According to MGGAC, tetragonal LiBaTlSb2 in I-4m2 has a density of electronic states g(E) within roughly 0.2 eV on either side of the Fermi level of 0.181 states/eV per atom.
At the GGA-PBEsol level, tetragonal Ti2SiC in P4/mmm (+1% uniaxial strain along [100], other dimensions held) shows a density of electronic states g(E) within roughly 0.2 eV on either side of the Fermi level of 0.217 states/eV per atom, an average electron speed at the Fermi level of 3.221 10⁵ m/s, an E_strain of 1.138 meV/atom and a uniaxial stress (tension positive) of 2.812 GPa.
According to r²SCAN+SOC, monoclinic ordered In0.5GaAl0.5NAs in Pm (at 6 GPa) has an average volume per atom of 16.4 Å³ per atom.
At the MEAM (force field) level, tetragonal MoPd4 in I4/m (+1% biaxial strain in the (001) plane) shows an average volume per atom of 14.9 Å³ per atom.
At the GGA-PBEsol level, hexagonal Ba2AuCuP2 in P-6m2 shows an in-plane ρ_0 × λ (⊥ c) of 42.68 10⁻¹⁶ Ω m², a c-axis resistivity–mean free path product of 115.0 10⁻¹⁶ Ω m², a Poisson's ratio (Hill) of 0.275, a longitudinal sound velocity v_l (polycrystalline) of 4.081 km/s, a transverse elastic wave velocity in the polycrystal of 2.275 km/s and a Debye temperature (elastic) of 262.5 K.
According to HISS+SOC, rhombohedral Fr4ZnAs2 in R-3m has a computed band-gap energy of 0.93 eV.
At the vdW-DF3-opt2 level, Pb4CGe3 in P-4m2 (+1.5% biaxial strain in the (001) plane) shows a density of electronic states g(E) within roughly 0.2 eV on either side of the Fermi level of 0.266 states/eV per atom, an E_strain of 2.257 meV/atom and a mean in-plane normal stress in the tension-positive convention of 0.831 GPa.
According to HSE06, Ti4C3Si in Pmm2 has an average volume per atom of 12.2 Å³ per atom.